First-principles data

* Cu [Fm-3m], cleavage through a sheet of Mo on Cu sites in the (111) plane, 4.52 Mo per nm² or 1 per 4 primitive cells of the plane, neutral cell, cut between atomic planes 2.06 Å apart: RPBE on rescaled r2SCAN geometries (remark: not checked against measurements) change in the rigid work of separation per Mo atom (from the pure crystal's) 0.30 eV, peak traction (in rigid separation, estimated at r2SCAN's peak opening) 18.9 GPa, relative change in the peak traction (from the pure crystal's, estimated at r2SCAN's peak opening) 8.8 %